First-principles data

rev-vdW-DF2 run on SF4 adsorbed on bare Ir(111), coverage 0.98 per nm², intact (remark: at best metastable, as a reacted form is lower in r2SCAN+rVV10) finished: closest bonding distance of adsorbate S to surface Ir = 2.23 Å